formula, space group, system, theory, remark, result
Ca3WO6, R-3, holes, r²SCAN with spin–orbit coupling, "The holes are so heavy that they may hop rather than move in bands, which the calculation assumes", thermoelectric power at 300 K and a carrier density of 1e+18 cm⁻³ 775 uV/K; thermoelectric power at 300 K and a carrier density of 1e+19 cm⁻³ 577 uV/K; thermoelectric power at 300 K and a carrier density of 1e+20 cm⁻³ 378 uV/K; thermoelectric power at 300 K and a carrier density of 1e+21 cm⁻³ 179 uV/K
CaAl2Si2O8, P21, holes, r²SCAN with spin–orbit coupling, "The holes are so heavy that they may hop rather than move in bands, which the calculation assumes", thermoelectric power at 300 K and a carrier density of 1e+18 cm⁻³ 693 uV/K; thermoelectric power at 300 K and a carrier density of 1e+19 cm⁻³ 495 uV/K; thermoelectric power at 300 K and a carrier density of 1e+20 cm⁻³ 298 uV/K; thermoelectric power at 300 K and a carrier density of 1e+21 cm⁻³ 111 uV/K
BeGeN₂, I-42d, electrons in the conduction band, r²SCAN with spin–orbit coupling, -, thermoelectric power at 300 K and a carrier density of 1e+18 cm⁻³ -450 uV/K; thermoelectric power at 300 K and a carrier density of 1e+19 cm⁻³ -258 uV/K; thermoelectric power at 300 K and a carrier density of 1e+20 cm⁻³ -103 uV/K; thermoelectric power at 300 K and a carrier density of 1e+21 cm⁻³ -29 uV/K
InTa₃O₉, P2₁/m, electrons in the conduction band, HSE06 with spin–orbit coupling, -, thermoelectric power at 300 K and a carrier density of 1e+18 cm⁻³ -497 uV/K; thermoelectric power at 300 K and a carrier density of 1e+19 cm⁻³ -302 uV/K; thermoelectric power at 300 K and a carrier density of 1e+20 cm⁻³ -129 uV/K; thermoelectric power at 300 K and a carrier density of 1e+21 cm⁻³ -55 uV/K
Sr₃Ga₃Ge₂SbO₁₄, P321, mobile holes (h⁺), HSE06 with spin–orbit coupling, "The holes are so heavy that they may hop rather than move in bands, which the calculation assumes", thermoelectric power at 300 K and a carrier density of 1e+18 cm⁻³ 781 uV/K; thermoelectric power at 300 K and a carrier density of 1e+19 cm⁻³ 582 uV/K; thermoelectric power at 300 K and a carrier density of 1e+20 cm⁻³ 384 uV/K; thermoelectric power at 300 K and a carrier density of 1e+21 cm⁻³ 185 uV/K
ErCuPb, P6₃mc, electrons in the conduction band, r²SCAN with spin–orbit coupling, "The undoped crystal's own electrons and holes change the coefficient by 10 μV/K or more up to 10²¹ per cm³ at 300 K, up to 10²¹ at 600 K and up to 10²¹ at 900 K, and the second set's often at heavier doping and lower temperature too. Those values hang on the overlap, and on giving electrons and holes the same relaxation time. r2SCAN can close a real gap. In the DFT code and without spin-orbit coupling, HSE06 gives these bands no gap", thermoelectric power at 300 K and a carrier density of 1e+18 cm⁻³ -14 uV/K; thermoelectric power at 300 K and a carrier density of 1e+19 cm⁻³ -14 uV/K; thermoelectric power at 300 K and a carrier density of 1e+20 cm⁻³ -14 uV/K; thermoelectric power at 300 K and a carrier density of 1e+21 cm⁻³ -13 uV/K
BiSb₃Te₆, Cm, electrons in the conduction band, r²SCAN with spin–orbit coupling, "The undoped crystal's own electrons and holes change the coefficient by 10 μV/K or more up to 10¹⁸ per cm³ at 300 K, up to 10¹⁹ at 600 K and up to 10²⁰ at 900 K, and the second set's often at heavier doping and lower temperature too. Those values, of which some even have their sign reversed, hang on the gap, and on giving electrons and holes the same relaxation time. r2SCAN usually makes a gap too narrow. HSE06 gives these bands a gap of 0.12 eV", thermoelectric power at 300 K and a carrier density of 1e+18 cm⁻³ -89 uV/K; thermoelectric power at 300 K and a carrier density of 1e+19 cm⁻³ -188 uV/K; thermoelectric power at 300 K and a carrier density of 1e+20 cm⁻³ -56 uV/K; thermoelectric power at 300 K and a carrier density of 1e+21 cm⁻³ -34 uV/K
rock-salt AgF, -, mobile holes (h⁺), r²SCAN with spin–orbit coupling, "The undoped crystal's own electrons and holes change the coefficient by 10 μV/K or more up to 10²¹ per cm³ at 300 K, up to 10²¹ at 600 K and up to 10²¹ at 900 K, and the second set's often at heavier doping and lower temperature too. Those values hang on the overlap, and on giving electrons and holes the same relaxation time. r2SCAN can close a real gap. HSE06 gives these bands a gap of 1.31 eV", thermoelectric power at 300 K and a carrier density of 1e+18 cm⁻³ 39 uV/K; thermoelectric power at 300 K and a carrier density of 1e+19 cm⁻³ 46 uV/K; thermoelectric power at 300 K and a carrier density of 1e+20 cm⁻³ 108 uV/K; thermoelectric power at 300 K and a carrier density of 1e+21 cm⁻³ 202 uV/K
MoO2F2, Pmc21, holes, r²SCAN with spin–orbit coupling, -, thermoelectric power at 300 K and a carrier density of 1e+18 cm⁻³ 640 uV/K; thermoelectric power at 300 K and a carrier density of 1e+19 cm⁻³ 442 uV/K; thermoelectric power at 300 K and a carrier density of 1e+20 cm⁻³ 244 uV/K; thermoelectric power at 300 K and a carrier density of 1e+21 cm⁻³ 59 uV/K
PtAsP, P2₁3, mobile holes (h⁺), r²SCAN with spin–orbit coupling, "The undoped crystal's own electrons and holes change the coefficient by 10 μV/K or more up to 10¹⁸ per cm³ at 900 K, and the second set's often at heavier doping and lower temperature too. Those values hang on the gap, and on giving electrons and holes the same relaxation time. r2SCAN usually makes a gap too narrow. HSE06 gives these bands a gap of 1.10 eV", thermoelectric power at 300 K and a carrier density of 1e+18 cm⁻³ 503 uV/K; thermoelectric power at 300 K and a carrier density of 1e+19 cm⁻³ 310 uV/K; thermoelectric power at 300 K and a carrier density of 1e+20 cm⁻³ 147 uV/K; thermoelectric power at 300 K and a carrier density of 1e+21 cm⁻³ 41 uV/K
LiGaSi, F-43m, electrons in the conduction band, r²SCAN with spin–orbit coupling, "The undoped crystal's own electrons and holes change the coefficient by 10 μV/K or more up to 10¹⁹ per cm³ at 600 K and up to 10²⁰ at 900 K, and the second set's often at heavier doping and lower temperature too. Those values, of which some even have their sign reversed, hang on the gap, and on giving electrons and holes the same relaxation time. r2SCAN usually makes a gap too narrow. HSE06 gives these bands a gap of 0.54 eV", thermoelectric power at 300 K and a carrier density of 1e+18 cm⁻³ -479 uV/K; thermoelectric power at 300 K and a carrier density of 1e+19 cm⁻³ -290 uV/K; thermoelectric power at 300 K and a carrier density of 1e+20 cm⁻³ -118 uV/K; thermoelectric power at 300 K and a carrier density of 1e+21 cm⁻³ -39 uV/K
CuPSe₄, C2/c, mobile holes (h⁺), r²SCAN with spin–orbit coupling, "The undoped crystal's own electrons and holes change the coefficient by 10 μV/K or more up to 10¹⁸ per cm³ at 600 K and up to 10²⁰ at 900 K, and the second set's often at heavier doping and lower temperature too. Those values, of which some even have their sign reversed, hang on the gap, and on giving electrons and holes the same relaxation time. r2SCAN usually makes a gap too narrow. HSE06 gives these bands a gap of 1.24 eV", thermoelectric power at 300 K and a carrier density of 1e+18 cm⁻³ 668 uV/K; thermoelectric power at 300 K and a carrier density of 1e+19 cm⁻³ 470 uV/K; thermoelectric power at 300 K and a carrier density of 1e+20 cm⁻³ 278 uV/K; thermoelectric power at 300 K and a carrier density of 1e+21 cm⁻³ 108 uV/K
α-BeCl₂, -, mobile holes (h⁺), r²SCAN with spin–orbit coupling, -, thermoelectric power at 300 K and a carrier density of 1e+18 cm⁻³ 711 uV/K; thermoelectric power at 300 K and a carrier density of 1e+19 cm⁻³ 512 uV/K; thermoelectric power at 300 K and a carrier density of 1e+20 cm⁻³ 315 uV/K; thermoelectric power at 300 K and a carrier density of 1e+21 cm⁻³ 126 uV/K
AgGe₂As₃, Cc, electrons in the conduction band, r²SCAN with spin–orbit coupling, "The undoped crystal's own electrons and holes change the coefficient by 10 μV/K or more up to 10²⁰ per cm³ at 300 K, up to 10²⁰ at 600 K and up to 10²⁰ at 900 K, and the second set's often at heavier doping and lower temperature too. Those values, of which some even have their sign reversed, hang on the overlap, and on giving electrons and holes the same relaxation time. r2SCAN can close a real gap. HSE06 gives these bands no gap", thermoelectric power at 300 K and a carrier density of 1e+18 cm⁻³ 17 uV/K; thermoelectric power at 300 K and a carrier density of 1e+19 cm⁻³ 16 uV/K; thermoelectric power at 300 K and a carrier density of 1e+20 cm⁻³ -1 uV/K; thermoelectric power at 300 K and a carrier density of 1e+21 cm⁻³ -26 uV/K
Al₂Si₂O₇, C2/m, electrons in the conduction band, HSE06 with spin–orbit coupling, -, thermoelectric power at 300 K and a carrier density of 1e+18 cm⁻³ -382 uV/K; thermoelectric power at 300 K and a carrier density of 1e+19 cm⁻³ -194 uV/K; thermoelectric power at 300 K and a carrier density of 1e+20 cm⁻³ -59 uV/K
Ba₄SnF₁₀, I4/m, mobile holes (h⁺), r²SCAN with spin–orbit coupling, "The holes are so heavy that they may hop rather than move in bands, which the calculation assumes", thermoelectric power at 300 K and a carrier density of 1e+18 cm⁻³ 749 uV/K; thermoelectric power at 300 K and a carrier density of 1e+19 cm⁻³ 551 uV/K; thermoelectric power at 300 K and a carrier density of 1e+20 cm⁻³ 351 uV/K; thermoelectric power at 300 K and a carrier density of 1e+21 cm⁻³ 143 uV/K
Ba₂GeO₄, P2₁/c, electrons in the conduction band, r²SCAN with spin–orbit coupling, -, thermoelectric power at 300 K and a carrier density of 1e+18 cm⁻³ -380 uV/K; thermoelectric power at 300 K and a carrier density of 1e+19 cm⁻³ -192 uV/K; thermoelectric power at 300 K and a carrier density of 1e+20 cm⁻³ -58 uV/K
Mg₃BN₃, P6₃/mmc, electrons in the conduction band, r²SCAN with spin–orbit coupling, -, thermoelectric power at 300 K and a carrier density of 1e+18 cm⁻³ -367 uV/K; thermoelectric power at 300 K and a carrier density of 1e+19 cm⁻³ -182 uV/K; thermoelectric power at 300 K and a carrier density of 1e+20 cm⁻³ -47 uV/K
Ca(OH)2, C2/c, holes, r²SCAN with spin–orbit coupling, -, thermoelectric power at 300 K and a carrier density of 1e+18 cm⁻³ 665 uV/K; thermoelectric power at 300 K and a carrier density of 1e+19 cm⁻³ 467 uV/K; thermoelectric power at 300 K and a carrier density of 1e+20 cm⁻³ 276 uV/K; thermoelectric power at 300 K and a carrier density of 1e+21 cm⁻³ 127 uV/K
diamond-cubic Ge, Fd-3m, holes, HSE06 with spin–orbit coupling, -, thermoelectric power at 300 K and a carrier density of 1e+18 cm⁻³ 390 uV/K; thermoelectric power at 300 K and a carrier density of 1e+19 cm⁻³ 211 uV/K; thermoelectric power at 300 K and a carrier density of 1e+20 cm⁻³ 82 uV/K
α-B, -, electrons in the conduction band, r²SCAN with spin–orbit coupling, -, thermoelectric power at 300 K and a carrier density of 1e+18 cm⁻³ -647 uV/K; thermoelectric power at 300 K and a carrier density of 1e+19 cm⁻³ -449 uV/K; thermoelectric power at 300 K and a carrier density of 1e+20 cm⁻³ -257 uV/K; thermoelectric power at 300 K and a carrier density of 1e+21 cm⁻³ -93 uV/K
MgHgSn₂As₄, I-4, mobile holes (h⁺), HSE06 with spin–orbit coupling, -, thermoelectric power at 300 K and a carrier density of 1e+18 cm⁻³ 448 uV/K; thermoelectric power at 300 K and a carrier density of 1e+19 cm⁻³ 260 uV/K; thermoelectric power at 300 K and a carrier density of 1e+20 cm⁻³ 106 uV/K; thermoelectric power at 300 K and a carrier density of 1e+21 cm⁻³ 43 uV/K
Rb₂C₆O₄Br₂·2H₂O, P2₁/c, mobile holes (h⁺), r²SCAN with spin–orbit coupling, "The undoped crystal's own electrons and holes change the coefficient by 10 μV/K or more up to 10¹⁸ per cm³ at 900 K, and the second set's often at heavier doping and lower temperature too. Those values hang on the gap, and on giving electrons and holes the same relaxation time. r2SCAN usually makes a gap too narrow. HSE06 gives these bands a gap of 2.29 eV", thermoelectric power at 300 K and a carrier density of 1e+18 cm⁻³ 742 uV/K; thermoelectric power at 300 K and a carrier density of 1e+19 cm⁻³ 544 uV/K; thermoelectric power at 300 K and a carrier density of 1e+20 cm⁻³ 345 uV/K; thermoelectric power at 300 K and a carrier density of 1e+21 cm⁻³ 143 uV/K
CuSi₂P₃, Imm2, electrons in the conduction band, r²SCAN with spin–orbit coupling, "The undoped crystal's own electrons and holes change the coefficient by 10 μV/K or more up to 10²⁰ per cm³ at 300 K, up to 10²⁰ at 600 K and up to 10²⁰ at 900 K, and the second set's often at heavier doping and lower temperature too. Those values hang on the overlap, and on giving electrons and holes the same relaxation time. r2SCAN can close a real gap. HSE06 gives these bands a gap of 0.27 eV", thermoelectric power at 300 K and a carrier density of 1e+18 cm⁻³ -11 uV/K; thermoelectric power at 300 K and a carrier density of 1e+19 cm⁻³ -20 uV/K; thermoelectric power at 300 K and a carrier density of 1e+20 cm⁻³ -76 uV/K; thermoelectric power at 300 K and a carrier density of 1e+21 cm⁻³ -44 uV/K
Cu₂GeSe₃, Cc, electrons in the conduction band, HSE06 with spin–orbit coupling, -, thermoelectric power at 300 K and a carrier density of 1e+18 cm⁻³ -176 uV/K; thermoelectric power at 300 K and a carrier density of 1e+19 cm⁻³ -65 uV/K; thermoelectric power at 300 K and a carrier density of 1e+20 cm⁻³ -64 uV/K
Ag₃AsO₄, R3c, electrons in the conduction band, HSE06 with spin–orbit coupling, -, thermoelectric power at 300 K and a carrier density of 1e+18 cm⁻³ -365 uV/K; thermoelectric power at 300 K and a carrier density of 1e+19 cm⁻³ -178 uV/K; thermoelectric power at 300 K and a carrier density of 1e+20 cm⁻³ -51 uV/K
GaVO₄, Cmcm, mobile holes (h⁺), HSE06 with spin–orbit coupling, -, thermoelectric power at 300 K and a carrier density of 1e+18 cm⁻³ 575 uV/K; thermoelectric power at 300 K and a carrier density of 1e+19 cm⁻³ 378 uV/K; thermoelectric power at 300 K and a carrier density of 1e+20 cm⁻³ 191 uV/K; thermoelectric power at 300 K and a carrier density of 1e+21 cm⁻³ 75 uV/K
CsB₃O₅, P2₁2₁2₁, mobile holes (h⁺), r²SCAN with spin–orbit coupling, "The holes are so heavy that they may hop rather than move in bands, which the calculation assumes", thermoelectric power at 300 K and a carrier density of 1e+18 cm⁻³ 749 uV/K; thermoelectric power at 300 K and a carrier density of 1e+19 cm⁻³ 551 uV/K; thermoelectric power at 300 K and a carrier density of 1e+20 cm⁻³ 353 uV/K; thermoelectric power at 300 K and a carrier density of 1e+21 cm⁻³ 161 uV/K
β-MgSO₄, -, mobile holes (h⁺), r²SCAN with spin–orbit coupling, -, thermoelectric power at 300 K and a carrier density of 1e+18 cm⁻³ 698 uV/K; thermoelectric power at 300 K and a carrier density of 1e+19 cm⁻³ 499 uV/K; thermoelectric power at 300 K and a carrier density of 1e+20 cm⁻³ 304 uV/K; thermoelectric power at 300 K and a carrier density of 1e+21 cm⁻³ 123 uV/K
MgSe, R3m, holes, HSE06 with spin–orbit coupling, -, thermoelectric power at 300 K and a carrier density of 1e+18 cm⁻³ 577 uV/K; thermoelectric power at 300 K and a carrier density of 1e+19 cm⁻³ 381 uV/K; thermoelectric power at 300 K and a carrier density of 1e+20 cm⁻³ 199 uV/K; thermoelectric power at 300 K and a carrier density of 1e+21 cm⁻³ 58 uV/K
BaBi2Ta2O9, I4/mmm, electrons, r²SCAN with spin–orbit coupling, -, thermoelectric power at 300 K and a carrier density of 1e+18 cm⁻³ -530 uV/K; thermoelectric power at 300 K and a carrier density of 1e+19 cm⁻³ -334 uV/K; thermoelectric power at 300 K and a carrier density of 1e+20 cm⁻³ -160 uV/K; thermoelectric power at 300 K and a carrier density of 1e+21 cm⁻³ -32 uV/K
HfTi₂Ni₄Sb₄, I-42m, electrons in the conduction band, r²SCAN with spin–orbit coupling, "The undoped crystal's own electrons and holes change the coefficient by 10 μV/K or more up to 10¹⁸ per cm³ at 600 K and up to 10¹⁹ at 900 K, and the second set's often at heavier doping and lower temperature too. Those values hang on the gap, and on giving electrons and holes the same relaxation time. HSE06 gives these bands a gap of 0.88 eV", thermoelectric power at 300 K and a carrier density of 1e+18 cm⁻³ -598 uV/K; thermoelectric power at 300 K and a carrier density of 1e+19 cm⁻³ -401 uV/K; thermoelectric power at 300 K and a carrier density of 1e+20 cm⁻³ -212 uV/K; thermoelectric power at 300 K and a carrier density of 1e+21 cm⁻³ -67 uV/K